diamond cubic Si (space group Fd-3m), defect pair of a substitutional Au dopant and interstitial Cr (Au(Si)–Cr(i)), charge +1, spin 1, about C3v symmetry, nucleus: Si with 4 Si at 2.34 to 2.41 Å and 1 Cr at 2.50 Å, 2.5 Å from the atom with the most spin, mean of 3 alike by r²SCAN on HSE06 geometries (remark: may be spin-contaminated; the isotropic part lacks core polarization) => A_iso(²⁹Si) 22.3 MHz, axial component b of the ²⁹Si hyperfine tensor (A∥ = a + 2b) 2.45 MHz
4H-SiC, defect pair of As substituting for Si and Cl substituting for C (AsSi–ClC), 4H polytype, charge -1, spin 1/2, on the hexagonal site of C and the hexagonal site of Si, about C1 symmetry, nucleus: Si with 4 C at 1.88 to 1.89 Å, 2.66 Å from the atom with the most spin by PBEsol on HSE06 geometries (remark: the isotropic part lacks core polarization) => A_iso(²⁹Si) -16.6 MHz, axial component b of the ²⁹Si hyperfine tensor (A∥ = a + 2b) -1.92 MHz